{"compound": "Zr2MnNi3", "space_group": "P63/mmc", "method": "r2SCAN meta-GGA", "elastic shear modulus [GPa]": 70.4, "Young's modulus [GPa]": 183, "negative ratio of transverse to axial strain": 0.30, "density ρ [g/cm^3]": 7.94, "bulk modulus of elasticity [GPa]": 153, "universal anisotropy index (5G_V/G_R + K_V/K_R − 6)": 0.50}
{"compound": "Zr6IrSn2", "space_group": "P-62m", "method": "r2SCAN meta-GGA", "elastic shear modulus [GPa]": 54.7, "Young's modulus [GPa]": 142, "negative ratio of transverse to axial strain": 0.30, "density ρ [g/cm^3]": 8.18, "bulk modulus of elasticity [GPa]": 119, "universal anisotropy index (5G_V/G_R + K_V/K_R − 6)": 0.50}
{"compound": "Au4Al", "space_group": "Cmmm", "experiment": "Au4Al (cubic): density = 16.38 g/cm³ (X-ray density from lattice constant)", "method": "r2SCAN meta-GGA", "elastic shear modulus [GPa]": 16.2, "Young's modulus [GPa]": 46.7, "negative ratio of transverse to axial strain": 0.44, "density ρ [g/cm^3]": 15, "bulk modulus of elasticity [GPa]": 127, "universal anisotropy index (5G_V/G_R + K_V/K_R − 6)": 25}
{"compound": "Ti2FeCoRh2Al2", "space_group": "P-4m2", "method": "r2SCAN meta-GGA", "elastic shear modulus [GPa]": 119, "Young's modulus [GPa]": 298, "negative ratio of transverse to axial strain": 0.25, "density ρ [g/cm^3]": 7.43, "bulk modulus of elasticity [GPa]": 202, "universal anisotropy index (5G_V/G_R + K_V/K_R − 6)": 0.05}
{"compound": "La2Nb2N5", "space_group": "C2/m", "method": "r2SCAN meta-GGA", "elastic shear modulus [GPa]": 76.3, "Young's modulus [GPa]": 194, "negative ratio of transverse to axial strain": 0.27, "density ρ [g/cm^3]": 6.73, "bulk modulus of elasticity [GPa]": 121, "universal anisotropy index (5G_V/G_R + K_V/K_R − 6)": 1.3}
{"compound": "alpha-NiS", "experiment": "density = 5.5 g/cm³ (NiAs type), bulk modulus = 156 GPa (NiAs type, isothermal, powder XRD)", "method": "r2SCAN meta-GGA", "elastic shear modulus [GPa]": 51.2, "Young's modulus [GPa]": 133, "negative ratio of transverse to axial strain": 0.30, "density ρ [g/cm^3]": 5.37, "bulk modulus of elasticity [GPa]": 113, "universal anisotropy index (5G_V/G_R + K_V/K_R − 6)": 0.10}
{"compound": "Ba8Ni6N7", "space_group": "C2/c", "method": "r2SCAN meta-GGA", "elastic shear modulus [GPa]": 25.2, "Young's modulus [GPa]": 66.4, "negative ratio of transverse to axial strain": 0.32, "density ρ [g/cm^3]": 5.67, "bulk modulus of elasticity [GPa]": 59.5, "universal anisotropy index (5G_V/G_R + K_V/K_R − 6)": 0.18}
{"compound": "Ba5Mn3O12F", "space_group": "P63/m", "method": "r²SCAN+U", "elastic shear modulus [GPa]": 26.9, "Young's modulus [GPa]": 71.2, "negative ratio of transverse to axial strain": 0.32, "density ρ [g/cm^3]": 4.81, "bulk modulus of elasticity [GPa]": 65.9, "universal anisotropy index (5G_V/G_R + K_V/K_R − 6)": 0.05}
{"compound": "MnRhSi", "space_group": "Pnma", "method": "r2SCAN meta-GGA", "elastic shear modulus [GPa]": 76.6, "Young's modulus [GPa]": 197, "negative ratio of transverse to axial strain": 0.29, "density ρ [g/cm^3]": 7.40, "bulk modulus of elasticity [GPa]": 147, "universal anisotropy index (5G_V/G_R + K_V/K_R − 6)": 0.56}
{"compound": "Mg8PtGe2", "space_group": "C2/m", "method": "r2SCAN meta-GGA", "elastic shear modulus [GPa]": 26.1, "Young's modulus [GPa]": 67.6, "negative ratio of transverse to axial strain": 0.30, "density ρ [g/cm^3]": 4.12, "bulk modulus of elasticity [GPa]": 54.7, "universal anisotropy index (5G_V/G_R + K_V/K_R − 6)": 0.83}
{"compound": "Ca2Pd3ZnAl4", "space_group": "P-4m2", "method": "r2SCAN meta-GGA", "elastic shear modulus [GPa]": 18.8, "Young's modulus [GPa]": 52.6, "negative ratio of transverse to axial strain": 0.40, "density ρ [g/cm^3]": 5.00, "bulk modulus of elasticity [GPa]": 85.8, "universal anisotropy index (5G_V/G_R + K_V/K_R − 6)": 0.78}
{"compound": "Pt5Al3", "space_group": "Cmmm", "experiment": "Pt5Al3 (Pbam): density = 15.342 g/cm³ (X-ray)", "method": "r2SCAN meta-GGA", "elastic shear modulus [GPa]": 80.5, "Young's modulus [GPa]": 216, "negative ratio of transverse to axial strain": 0.34, "density ρ [g/cm^3]": 15.1, "bulk modulus of elasticity [GPa]": 223, "universal anisotropy index (5G_V/G_R + K_V/K_R − 6)": 0.46}